Simulation summary

Q: What does HSE06 give for oxygen vacancy with incorporated chlorine near the interface between amorphous HfO2 and the amorphous SiO2 beneath it (in the amorphous HfO2, 5.5 Å away from interface 1) (remark: one site in one model; a metastable level; the glass itself may hold the carrier; this method missed its lab check)?
A: The defect level (+2/+1) above EV of a-HfO2 is 0.49 eV.

Task: estimate the HSE06 result for an O vacancy near the interface of HfO2 on Ge(001) (1.1 Å into the amorphous HfO2 from interface 2, the lower (001) face of Ge against HfO2, at a site bonded to 1 Ge + 1 Hf) (remark: one site in one model; one charge is only metastable; includes a wider rearrangement of the stack; a nearby site is lower; a lower state of another sort isn't counted; not converged with the cell's size; this method missed its lab check).
Answer: defect level (0/-2) above EV of a-HfO2 3.43 eV and (0/-2) charge transition level below the CBM of amorphous HfO2 2.13 eV

Q: What does HSE06 give for V_O near the a-HfO2/a-Al2O3 interface (at a depth of 0.1 Å in amorphous Al2O3 from interface 1, with 1 Al and 2 Hf nearest neighbors) (remark: one site in one model; a metastable level; a nearby site is lower; a lower state of another sort isn't counted; this method missed its lab check)?
A: The defect level (+1/0) above EV of a-HfO2 is 3.93 eV, the (+1/0) charge transition level below the CBM of amorphous HfO2 is 1.63 eV, the defect level (+1/0) above EV of a-Al2O3 is 4.07 eV and the (+1/0) charge transition level below the CBM of amorphous Al2O3 is 1.36 eV.

Task: estimate the HSE06 result for V_O near the HfO2/GaN(0001) interface (3.9 Å into amorphous HfO2 from interface 2 (N face, (000-1), of GaN), site bonded to 4 Hf) (remark: one site in one model; one charge is only metastable; the defect moves or rebonds away from this site; a lower structure may be missing; this method missed its lab check).
Answer: defect level (+2/0) above EV of a-HfO2 4.37 eV and (+2/0) charge transition level below the CBM of amorphous HfO2 1.18 eV

Task: estimate the HSE06 result for interstitial oxygen near the interface between amorphous HfO2 and the underlying amorphous In3GaZn2O8 (1.0 Å into the amorphous HfO2 layer from interface #1, charge-+2 geometry bonded to 2 Hf + 1 O + 1 Zn, charge--2 geometry bonded to 1 Hf + 1 In + 1 Zn) (remark: one site in one model; this method missed its lab check).
Answer: defect level (0/-2) above EV of a-HfO2 2.02 eV and (0/-2) charge transition level below the CBM of amorphous HfO2 3.53 eV